{"formula": "TmMoO4F", "sg": "P21/c", "xc": "DFT (r2SCAN)", "energy separation ΔE to the next valence band [eV]": 0.02}
{"formula": "NiCo3N", "sg": "Pm-3m", "xc": "DFT (r2SCAN)", "average Bader volume per Co atom [Å3]": 10.2, "average Bader volume per Ni atom [Å3]": 12.5, "average Bader volume per N atom [Å3]": 7.7}
{"formula": "Zr5Sb3", "sg": "P63/mcm", "xc": "DFT (r2SCAN)", "net magnetization [T]": 0.085, "spin polarization P at the Fermi energy [%]": 23}
{"formula": "MnRb2Br6", "sg": "Fm-3m", "xc": "r2SCAN+U+rVV10", "average Bader volume per Rb atom [Å3]": 27.3, "average Bader volume per Mn atom [Å3]": 9.7, "average Bader volume per Br atom [Å3]": 34.8}
{"formula": "Mg2In3Bi4", "sg": "C2/m", "xc": "r2SCAN+rVV10", "σ_abs/V for a small spherical nanoparticle in water at λ = 400–700 nm [μm²/μm³]": 9.0, "σ_abs/V for a small spherical nanoparticle in water at λ = 700–1350 nm [μm²/μm³]": 2.6}
{"formula": "PrCe5N6", "sg": "C2/m", "xc": "DFT (r2SCAN)", "electronic DOS at the Fermi energy [per eV per atom]": 0.88}
{"formula": "KSnMoF6", "sg": "P3", "xc": "hybrid DFT (HSE06)", "calculated lowest direct bandgap [eV]": 4.14}
{"formula": "Hf7P4", "sg": "C2/m", "xc": "DFT (r2SCAN)", "remark": "metallic, and in good metals electrons carry most of the heat", "K/G": 1.99, "vl [km/s]": 4.74, "shear-wave speed cs [km/s]": 2.60, "mean acoustic wave velocity [km/s]": 2.90, "Debye temperature [K]": 330, "lower limit of lattice thermal conductivity [W/(m·K)]": 0.81}
{"formula": "C6H6NO8PrS", "sg": "P-1", "xc": "hybrid DFT (HSE06)", "remark": "4f levels left out", "calculated energy gap [eV]": 4.13}
{"formula": "Ni3Sr3Si7", "sg": "Amm2", "xc": "DFT (r2SCAN)", "imaginary part of the interband dielectric function at 0.5 eV": 73, "imaginary part of the interband dielectric function at 0.75 eV": 50, "imaginary part of the interband dielectric function at 1 eV": 34, "imaginary part of the interband dielectric function at 1.25 eV": 23, "imaginary part of the interband dielectric function at 1.5 eV": 15, "imaginary part of the interband dielectric function at 2 eV": 12}
{"formula": "Ti2Pt9Ga", "sg": "P4/mmm", "xc": "DFT (r2SCAN)", "real part of the dielectric constant at a wavelength of 633 nm": 17, "imaginary part of the dielectric function at 633 nm": 39}
{"formula": "Ca2NiC2", "sg": "C2/c", "xc": "DFT (r2SCAN)", "unscreened free-carrier plasma energy ħω_p [eV]": 3.03, "unscreened plasma energy (minimum over polarisation directions) [eV]": 1.66, "lowest volume plasmon energy Ep [eV]": 10.02, "solar absorptance αs (opaque) [%]": 60, "luminous transmittance T_lum for a 10 nm thin film [%]": 53, "hyperbolic bandwidth [eV]": 0.19}